{"compound": "alpha-Sn", "system": "substitutional palladium impurity, 1 out of 32", "method": "r²SCAN+rVV10", "remark": "doubtful", "substitution energy [eV]": 0.84}
{"compound": "Cs2K2CdP2", "space_group": "R-3m", "method": "DFT-PBEsol", "formation energy [eV/atom]": -0.34}
{"compound": "(11-20) ScLaSe2 surface", "space_group": "R-3m, No. 166", "system": "film 4.0 angstroms in thickness", "method": "HSE12s", "remark": "doubtful", "DOS near EF (about ±0.2 eV) [states/eV per atom]": 0.653}
{"compound": "ZnMgSr", "system": "(001) slab, thickness: approx. 8 Å, indexing: ordered cell, substitution: Eu for outermost Sr", "method": "DFT-PBEsol", "remark": "doubtful", "DOS near EF (about ±0.2 eV) [states/eV per atom]": 1.171, "spin polarisation in the vicinity of the Fermi level [%]": 33.45}
{"compound": "fluorite-type In2Pt", "system": "molybdenum incorporated on the platinum sublattice, 1 out of 8", "method": "DFT-HSE06", "remark": "doubtful", "DOS near EF (about ±0.4 eV) [states/eV per atom]": 0.336}
{"compound": "GaAl2In3P6", "space_group": "Cm, No. 8", "method": "vdW-DF-C09", "remark": "doubtful", "conduction-band effective mass [mₑ]": 0.12}
{"compound": "(001) CuNiTe surface", "space_group": "P4/nmm, No. 129", "system": "film 17.3 angstroms in thickness", "method": "SCAN+rVV10", "E_vac − EF [eV]": 4.34}
{"compound": "Sn6Cu4AuCo", "space_group": "C2/m, No. 12", "method": "DFT-r2SCAN", "formation energy [eV/atom]": -0.01}
{"compound": "NiRh7", "space_group": "Immm, No. 71", "method": "DFT-r2SCAN", "net magnetization [Bohr magnetons per atom]": 0.40}
{"compound": "HfTiS4", "space_group": "C2/m", "method": "PET-MAD-S 1.6+D3(BJ) (machine-learned potential)", "formation energy [eV/atom]": -1.74}
{"compound": "Ba2SrCaTi4O12", "space_group": "I4mm", "method": "rigid-ion Morse (force field)", "remark": "doubtful: the cell and its end members may not have kept one structure", "mixing energy relative to BaSrTi2O6 and BaCaTi2O6 in the P4mm structure [meV/atom]": 1.691}
{"compound": "Al4AgPt3Sr2", "space_group": "P-4m2, No. 115", "system": "calcium incorporated on the strontium sublattice, 1 out of 8", "method": "DFT-HSE06", "DOS near EF (about ±0.4 eV) [states/eV per atom]": 0.429}
{"compound": "CaAg2Si2", "space_group": "Fmmm", "method": "vdW-DF", "DOS near EF (about ±0.4 eV) [states/eV per atom]": 0.288}
{"compound": "SnZn2S4", "space_group": "P-42m, No. 111", "method": "PET-MAD-S 1.6 (machine-learned potential)", "elastic stiffness c44 [GPa]": 41.90, "max. Γ phonon freq. (computed cell) [cm^-1]": 337.5, "Voigt-Reuss-Hill Poisson ratio ν_VRH": 0.268, "isotropic aggregate VP [km/s]": 4.621, "speed of sound (shear waves, polycrystal) [km/s]": 2.602, "θD from elastic constants [K]": 305.9}
{"compound": "(100) CaRbSb surface", "space_group": "P4/nmm, No. 129", "system": "film 16.0 angstroms in thickness", "method": "vdW-DF3-opt2", "ionisation energy [eV]": 3.63}
{"compound": "Cd3SSeTe", "space_group": "Imm2, No. 44", "method": "DFT-PBEsol", "V/N [Å3/atom]": 28.9}